{"formula": "pristine Ru(0001)", "case": "band of the C-H stretch of CH bonded to two C and Ru (the lower in wavenumber of 2 such; 2 modes per cell) at the reacting site after the step aniline → NHPh* + H* (aniline dissociates at a bond to H), 1.0 nm² per periodic cell", "xc": "rev-vdW-DF2", "remark": "not checked against measurements; the product may have lower forms", "I_IR per cell (E ⊥ surface) [km/mol]": 0.1}
{"formula": "the transition state of the gas-phase ligand exchange Ti(CH3)Cl3 + Zn(C2H5)2 → Ti(C2H5)(CH3)Cl2 + Zn(C2H5)Cl", "case": "singlet path", "xc": "ωB97X-D3(BJ)", "d(Zn–Cl) of the forming bond [Å]": 2.38, "Mayer bond order between the bond-forming Zn and Cl atoms": 0.46}
{"formula": "amorphous indium-zinc oxide (1:2 In:Zn)", "case": "O atom (bonded to 1 In and 3 Zn; 2.60 Å from the defect) at interstitial H (charge -1; as a hydroxyl; nearest metals Zn at 2.5 Å, Zn at 2.7 Å, In at 2.8 Å, Zn at 2.8 Å and In at 3.1 Å)", "xc": "r2SCAN", "remark": "not checked against measurements; a learned potential made the glass; it may ionize in a larger cell; metals trap two of the electrons, and in HSE06 such forms are almost never as stable as charge +1; includes a lasting rearrangement of the glass; without the cell's charged background, about 0.2 eV higher per unit of positive charge; with the core hole its sign may differ", "initial-state O 1s core-level shift (CLS) from the mean O binding energy in the defect-free film [eV]": 0.02, "initial-state chemical shift of the O 1s XPS binding energy from the same atom's defect-free value [eV]": -0.25}
{"formula": "zinc-blende silicon carbide", "case": "Fe substitutional on Si (Fe_Si), 3C polytype, charge 0, spin 2, about C3v symmetry, nucleus: C with 4 Si at 1.88 to 1.89 Å, 4.75 Å from the atom with the most spin, mean of 3 alike", "xc": "HSE06", "remark": "may be spin-contaminated", "¹³C Fermi contact term a [MHz]": 1.14, "dipolar ¹³C hyperfine coupling constant T (A∥ = a_iso + 2T) [MHz]": 0.18, "Voronoi spin population of the atom [electrons]": 0.001}
{"formula": "interstitial C near the polar-face SiO2/4H-SiC interfaces, model 3", "case": "interface 2 between 4H-SiC (C face, (000-1)) and amorphous SiO2, 5.0 Å into the SiO2, bonded to 1 O + 1 Si at charge +2, to 1 O + 2 Si at charge -2", "xc": "HISS", "remark": "one site in one model; one charge is only metastable; includes a wider rearrangement of the stack; the same calculation in HSE06 missed its lab check", "defect level (0/-1) above E_V of 4H-SiC [eV]": 3.91}
{"formula": "β-gallium(III) oxide", "case": "Pb substitutional on Ga (Pb_Ga), at the Ga site with 6 O neighbors (average distance 2.00 Å), spin moment 1 μB in the 0 charge state and 0 μB in the -1 charge state", "xc": "r2SCAN", "remark": "one charge is never the lowest (negative U); the host also self-traps holes; such barriers missed their lab check, and real ones can be far lower", "classical hole capture barrier at charge -1 from the configuration coordinate diagram [eV]": 0.74, "activation barrier for capture of a hole at charge -1, Marcus model [eV]": 0.72}
{"formula": "amorphous SiO2 slab bearing 1.4 free OH groups per square nanometer", "case": "one impact of a neutral 50 eV Ar atom, 75° off-normal incidence, trajectory 1.09 Å from O 0.7 Å beneath the top and 0.87 Å from Si 1.7 Å beneath the top, 0 K substrate, at the instant the projectile feels the largest force", "xc": "r2SCAN+rVV10 on r2SCAN geometries", "remark": "not checked against measurements; one trajectory, not a mean; a learned potential made the glass", "potential energy referenced to the undisturbed surface and a distant projectile [eV]": 18.86}
{"formula": "interstitial H in amorphous In-W-Zn oxide (In:W:Zn = 3:1:2)", "xc": "HSE06", "remark": "a learned potential made the glass; not checked against measurements; in r2SCAN it would probably ionise first at some sites", "site-to-site variation (standard deviation) of the lowest single-step migration energy, H moving among metals at charge -1 [eV]": 0.34}
{"formula": "silicon dangling bond back-bonded to three silicon atoms near the interface of HfO2 with Si(001)", "case": "0.7 Å into the Si from interface 2, the lower (001) face of Si against HfO2, total charge 0, reaction: Si-Cl + H2O → Si-OH + HCl", "xc": "r2SCAN", "remark": "one path at one site in one model; an end point may not be fully relaxed; not checked against measurements", "relative energy of the initial configuration (zero: neutral passivated defect alone + gaseous H2O) [eV]": 0.38}
{"formula": "B_Si + H near the SiO2/Si(001) interface", "case": "located in Si, interface 1 at a distance of 7.8 Å", "xc": "HISS", "remark": "one site in one model; one charge is only metastable; the same calculation in HSE06 missed its lab check", "E_t − E_v (0/-1), Si [eV]": 1.65}
{"formula": "amorphous mixed oxide of indium, gallium and zinc in the atomic proportions 2:3:1", "case": "Ga atom (neighbours O at 1.83, 1.91, 1.92 and 1.99 Å; H at 1.76 Å; nearest metal Ga at 2.93 Å; 1.76 Å from the defect) at an O vacancy holding one H (charge -1; as H on metal; the missing O was bonded to 1 In, 2 Ga and 1 Zn; nearest metals Zn at 1.6 Å, Ga at 2.0 Å, Ga at 2.1 Å, In at 2.5 Å and Ga at 2.9 Å)", "xc": "LAK ΔSCF on r2SCAN geometries", "remark": "not checked against measurements; a learned potential made the glass; it may ionize in a larger cell; metals trap two of the electrons, and in HSE06 such forms are almost never as stable as charge +1; without the cell's charged background, about 0.2 eV higher per unit of positive charge", "ΔE_B(Ga 2p) with respect to the pristine-film Ga average [eV]": -0.38}
{"formula": "shorted metal-ferroelectric-metal structure of Pca2_1 Hf0.5Zr0.5O2(001) with Ta-terminated TaN(111) as top and bottom electrodes", "case": "8 cation planes thick, ordered alloy, rock-salt TaN strained to fit the film, abrupt single-domain model, polarization counted from cubic fluorite, with 1 O added for each outermost cation at its top interface, polarized away from the top interface, planes counted from the interface that the polarization points away from", "xc": "r2SCAN+rVV10", "remark": "not checked against measurements", "out-of-plane polar cation–anion displacement δ_z in cation plane 1 [Å]": 0.33, "out-of-plane polar cation–anion displacement δ_z in cation plane 2 [Å]": 0.30, "out-of-plane polar cation–anion displacement δ_z in cation plane 3 [Å]": 0.32, "out-of-plane polar cation–anion displacement δ_z in cation plane 4 [Å]": 0.32, "out-of-plane polar cation–anion displacement δ_z in cation plane 5 [Å]": 0.33, "out-of-plane polar cation–anion displacement δ_z in cation plane 6 [Å]": 0.33}
{"formula": "bare Cu2O(111)", "case": "C atom (in CH3AlCl; bonded to 3 H and Al) of reacted AlMe2Cl (split into CH3AlCl (on Cu and O) and CH3O (with O from the slab, with no bond to the surface)), coverage 0.81 per nm²", "xc": "PBEsol ΔSCF on r2SCAN+rVV10 geometries", "remark": "not checked against measurements; another termination may be more stable; the surface is metastable, as it has a lower form; other products may be lower", "C 1s core-level shift with respect to C bound to 3 H and Al in gaseous dimethylaluminum chloride [eV]": -0.88}
{"formula": "amorphous indium-gallium oxide (1:1 In:Ga)", "case": "In atom (bonded to 6 O; 3.50 Å from the defect) at interstitial H (charge -1; as H on metal; nearest metals Ga at 1.7 Å, In at 1.9 Å, Ga at 2.9 Å, Ga at 3.0 Å and In at 3.5 Å)", "xc": "r2SCAN", "remark": "not checked against measurements; a learned potential made the glass; usually not the lowest form at this charge; without the cell's charged background, about 0.2 eV higher per unit of positive charge; with the core hole its sign may differ", "initial-state In 1s core-level shift (CLS) from the mean In binding energy in the defect-free film [eV]": -0.21, "initial-state chemical shift of the In 1s XPS binding energy from the same atom's defect-free value [eV]": -0.03}
{"formula": "isolated slab with 6 metal-atom layers built from bulk P42/nmc HfO2 in the (101) orientation", "case": "indexed on a 3.6 × 3.6 × 5.2 Å cell, with 2 H2O taken up on each face, doped with 1 La for Hf and 1 interstitial H per 45 Å² cell, dopants in the middle layers", "xc": "one-shot HSE06 on r2SCAN+rVV10 orbitals and geometries", "remark": "not checked against measurements", "doping reaction energy (reactants: H2O and hexagonal La2O3, by-product: monoclinic HfO2) [eV per La]": -0.016}
{"formula": "SiBrCH3 adsorbed on Si-terminated ZrSi2(021) (axes c < a < b)", "xc": "rev-vdW-DF2", "Bader charge on the adsorbate (net) [e]": -0.09, "adsorption-induced work function change at a coverage of one adsorbate per 0.92 nm² [eV]": -0.28, "highest-frequency harmonic mode of the adsorbate [1/cm]": 3032}
{"formula": "In at the coincidence interface of Rh(111) with Al-terminated α-Al2O3(0001)", "case": "one solute atom per 0.75 nm², matched at 3:1 surface cells, rotated by 30°, Al2O3 strained by -2.2% and -2.2%", "xc": "r2SCAN", "remark": "this method missed its lab check; an idealized interface, with no sites tried inside the Al2O3; the cell's two interfaces act on each other across the thin layer; a lower structure may exist; a lower, rearranged form isn't counted; the host has moments that may be an artifact", "Rice-Wang change in cleavage work per impurity atom (negative when embrittling), impurity left on the Rh side of the cleaved interface [eV]": -1.06, "ΔW_sep per unit area, solute staying with the Rh slab on separation [J/m^2]": -0.23}
{"formula": "dissociative electron attachment to gas-phase AsH2(NiPr2) yielding H⁻ and AsH(NiPr2)", "xc": "B2GP-PLYP-D3(BJ)//ωB97X-D3(BJ)", "remark": "not checked against measurements", "0 K thermochemical threshold energy [eV]": 2.15}
{"formula": "non-polar orthorhombic (Pbcn) HfO2 with N on 1.56% of the anion sites and H on 1.56% of the anion sites", "case": "stress-free, Hf32O62NH cell", "xc": "LDA", "remark": "not checked against measurements", "smallest of the three pseudocubic lattice parameters [Å]": 4.893, "intermediate pseudocubic lattice parameter [Å]": 5.145, "long-axis lattice parameter of the pseudocubic cell [Å]": 5.629}
{"formula": "gaseous SnMe2(OMe)", "case": "name: methoxodimethyltin", "xc": "binary-encounter-Bethe (BEB) theory on G0W0 levels//ωB97X-D3(BJ)", "remark": "not checked against measurements", "total cross section for ionization by electron impact at 50 eV [Å²]": 15.2, "total cross section for ionization by electron impact at 70 eV [Å²]": 15.9, "total cross section for ionization by electron impact at 100 eV [Å²]": 15.2, "total cross section for ionization by electron impact at 200 eV [Å²]": 11.9, "total cross section for ionization by electron impact at 500 eV [Å²]": 6.88, "total cross section for ionization by electron impact at 1000 eV [Å²]": 4.14}
{"formula": "Si0.5Ge0.5(100)-(2 × 1) with singly H-capped dimer atoms and 13.1 × 10¹⁴ cm⁻² of added O", "case": "recoil ejection of Si(OH)2 from the surface, center-of-mass impulse on Si(OH)2 along the outward normal, with its Si atom 1.80 Å below the highest atom and 2 Si-O bonds to the substrate, cell area 1.22 nm², T = 0 K", "xc": "RPBE on r2SCAN geometries", "remark": "not checked against measurements", "unrelaxed removal energy of neutral Si(OH)2 (all atoms fixed) [eV]": 8.14}
{"formula": "SnF4(001)", "case": "ligand transfer F* + Hhfac → hfac* + HF, which hands hfac to a top Sn atom (originally bonded to 6 F), 1.65 nm² slab cell", "xc": "rev-vdW-DF2//r2SCAN+rVV10", "remark": "not checked against measurements", "adsorption energy E_ads prior to reaction, with negative values for exothermic adsorption [eV]": -0.64, "reaction energy from the separated reactants to the separated products [eV]": 0.14, "energy of reaction from the isolated reactants to the adsorbed products, without desorption [eV]": 0.10, "product desorption energy [eV]": 0.04}
{"formula": "amorphous phase of LaAlO3", "case": "one Ar atom, at one cell's bottleneck, in a ring of 4 Al, 2 La and 6 O atoms, centred 1.13 Å from the nearest atom of the undisturbed glass, closest contact Ar to O 2.59 Å", "xc": "PBE0-D3(BJ) on r2SCAN+rVV10 geometries", "remark": "not checked against measurements; a learned potential made the glass; bonds of the glass change", "permeation activation energy E_P (maximum along the most favorable pathway through the glass, measured from the free gas) [eV]": 3.60}
{"formula": "platinum dialuminide (PtAl2)", "sg": "Fm-3m, No. 225", "case": "fluorite structure, P = 8 GPa, (001)[110] shear, remaining stress components relaxed, shear stress and strain measured from the hydrostatically compressed reference", "xc": "r2SCAN", "remark": "past the first instability in r2SCAN", "stiffness of the softest long-wavelength acoustic mode at a shear strain of 10.5% [GPa]": -2.7, "stiffness of the softest long-wavelength acoustic mode at a shear strain of 14% [GPa]": -8.4, "stiffness of the softest long-wavelength acoustic mode at a shear strain of 21% [GPa]": -29.8, "stiffness of the softest long-wavelength acoustic mode at a shear strain of 30.5% [GPa]": -25.2}